DFT results

* TiNbMo2 (F-43m), neutral Ti-on-Mo antisite defect (Ti_Mo) (next to 4 Mo and 4 Ti), 32 atoms/cell: HSE12s average DOS within approximately ±0.4 eV of the Fermi level 1.011 states/eV per atom
* UAl3 (uranium trialuminide) (Pm-3m), (111) facet, thickness t = 12.2 Å: DFT-PBEsol (remark: not the ground state; doubtful) net magnetic moment μ 0.2 μB per atom
* La2AgCu (P4/mmm): mBEEF (remark: doubtful: it includes the strain energy of another functional's geometry) E_f -0.3 eV per atom
* Sc2In3GaN6 (C2/m), neutral In vacancy (V_In) (site 2 of 2), 36-site supercell, all Δμ = 0 relative to the elemental phases: hybrid DFT (HSE06) (remark: doubtful: it includes the strain energy of another functional's geometry) defect formation enthalpy ΔH_f 5.0 eV
* (10-10) Sr3PdSn3Bi2 surface (P-62m), thickness t = 21.2 Å: WC average DOS within approximately ±0.2 eV of the Fermi level 0.409 states/eV per atom
* CaFeCoC2 (I-4m2), Zr incorporated on the Ca sublattice (Zr_Ca), on 1 of 5 sublattice sites: hybrid DFT (HSE06) average DOS within approximately ±0.4 eV of the Fermi level 0.274 states/eV per atom
* YCu2BiO2Se2 (P4mm), P incorporated on the Se sublattice (P_Se) (site 1 of 2), on 1 of 8 sublattice sites: DFT (LDA) (remark: doubtful) net spin magnetisation per cell 0.208 μ_B, maximum local spin moment 0.065 μ_B
* RbNaHgF6 (P312), neutral Rb self-interstitial (Rb_i), 27-site supercell, all Δμ = 0 relative to the elemental phases: DFT (LDA) (remark: doubtful: it includes the strain energy of another functional's geometry) defect formation enthalpy ΔH_f -6.0 eV